Calculated properties

Compound & Symmetry & Case & measured & Method & Result \\
\hline
magnesium mercury sulfide Mg$_{6}$HgS$_{7}$ & #166 & - & - & DFT-PBE & V/N 18 Å³/atom \\
HfSiO$_{4}$ & #65 & -1.2% isotropic strain within the (001) plane & unstrained HfSiO4 (amorphous): band gap = 6.0 eV & DFT-HSE06 & computed electronic band gap 3.5 eV \\
potassium bismuth hafnium oxide KBiHf$_{2}$O$_{6}$ & #38 & under 10 GPa & - & DFT-r2SCAN & V/N 13 Å³/atom \\
hafnium zirconium oxide HfZr$_{2}$O$_{6}$ & #164 & - & - & RPBE & conduction-band effective mass 0.92 m_e \\
Ga4TeSe2S & P3m1 & - & - & SevenNet-l3i5+D3(BJ) (machine-learned potential) & softest optical mode frequency at q = 0 (negative if unstable) 15.33 cm^-1 \\
Ge$_{2}$Si & #119 & +2% isotropic strain within the (001) plane & - & DFT-r2SCAN & strain along the (001) plane normal -1.381 % \\
ordered ZnS$_{0.875}$Se$_{0.125}$ & #156 & +3% strain applied along the [0001] axis & - & DFT (LDA) & a-axis length 3.738 angstrom; c-axis lattice parameter 25.38 angstrom; density 4.467 g/cm^3; mean nearest-neighbour (NN) spacing 2.311 angstrom; minimum first-shell distance around Se 2.374 angstrom; longest center-to-vertex distance in the Se coordination polyhedron 2.440 angstrom \\
GeCSe4 & C2/m & - & - & WC & computed lowest direct band-gap energy E$_{dir}$ 0.648 eV \\